Calculated properties

## methyl-functionalized amorphous SiO₂ (model of SiOCH) with 2.8 Si-CH₃/nm² and 1.4 OH/nm², reaction imidazole → N2C3H3* + H* (by N-H scission, opening one of the surface's Si-O bonds), 1.45 nm² cell
rev-vdW-DF2//r2SCAN+rVV10 results
remark: r2SCAN+rVV10 missed its lab check on barriers; a lower path may exist; one patch of a glass that a learned potential made; the slab may have a lower form
activation barrier (from the adsorbed state): 2.53 eV
transition-state energy (relative to the separated reactants): 1.49 eV

## Si(110):H with one Si–H bond per top-layer atom, reaction aniline → NHPh* + H* (by N-H scission, opening one of the surface's Si-Si bonds), 1.25 nm² cell
optB88-vdW//r2SCAN+rVV10 results
remark: r2SCAN+rVV10 missed its lab check on barriers
activation barrier (from the adsorbed state): 1.55 eV
transition-state energy (relative to the separated reactants): 0.94 eV

## (0001) surface of β-Si₃N₄ with 6.0 OH and 6.0 NH groups per square nanometre, reaction O-H* + MoCp2H2 → O-MoH2(C5H5)* + CpH (MoCp2H2 = bis(cyclopentadienyl)dihydridomolybdenum), 1.50 nm² cell
r2SCAN+rVV10 results
remark: this method missed its lab check on barriers; the slab has a lower form
activation barrier (from the adsorbed state): 1.62 eV
transition-state energy (relative to the separated reactants): 0.76 eV

## amorphous HfO₂ with 6.7 OH/nm², reaction O-H* + Hf(OtBu)4 → O-Hf(OtBu)3* + tBuOH (Hf(OtBu)4 = tetrakis(tert-butoxo)hafnium) at a full inhibitor layer of aniline (bound by aniline + OH* → C6H6N* + H2O; 4.2 per nm²), less one molecule per cell,, 1.19 nm² cell
ωB97M-V//r2SCAN+rVV10 results
remark: not checked against measurements; a surface atom is drawn up, over an unknown barrier; an unconfirmed saddle; crowded by its periodic images; one patch of a glass that a learned potential made
activation barrier (from the adsorbed state): 1.62 eV

## otherwise adsorbate-free Si(001)-(2×1), reaction SiH3* → SiH2* + H* (decomposition of an adsorbed fragment; the group's H moves to a surface Si atom that is three or more bonds from its site, and its Si atom bonds to a surface Ge atom that is bonded to its site) at the two atoms of one dimer (Si-SiH3 and Ge-H), 2.36 nm² cell
rev-vdW-DF2//r2SCAN+rVV10 results
remark: r2SCAN+rVV10 missed its lab check on barriers; a bare dimer is flat rather than buckled in some state; a lower path may exist; a spin crossing wasn't calculated; a structure isn't fully relaxed; its electronic state is in doubt
activation barrier: 0.99 eV
reverse barrier: 0.72 eV